| formula | space group | theory | result |
|---|---|---|---|
| SrPbGaTaO₆ | R3, rhombohedral | HSE06 hybrid DFT | calculated lowest direct bandgap 5.01 eV; calculated band gap including spin-orbit coupling 4.35 eV |
| nickel platinum phosphide Ni₂PtP | Cmcm, orthorhombic | DFT-LDA | bulk modulus B 260 GPa |